First-principles data

compound & space group & theory & remark & speed of sound (shear waves, polycrystal) [km/s] & Debye temperature derived from elastic moduli [K] & experiment \\
\hline
MgCdZn2O4 & Amm2, No. 38 & PBEsol+D3 & - & 2.059 & 294.5 & - \\
CuAu-I ordered InGaAs2 & P-4m2 & PBE & - & 2.433 & 269.8 & - \\
Rb2PbO2 & P212121, No. 19 & PBEsol & - & 1.493 & 169.5 & - \\
B2 HfCo & - & PBEsol & not the ground state; doubtful & 1.906 & 259.5 & - \\
NbMo & Cmmm, No. 65 & PBEsol & - & 2.964 & 390.8 & Nb0.5Mo0.5 (alloy, bcc, Im-3m): Debye temperature 380 K (calorimetric) \\
MoAl & Cmmm, No. 65 & r²SCAN & - & 3.646 & 490.1 & - \\
In3GaAl2P6 & P3m1, No. 156 & PBEsol & - & 3.112 & 364.1 & - \\
cubic perovskite LaAlO3 & - & PBE+D3 & - & 4.612 & 683.2 & - \\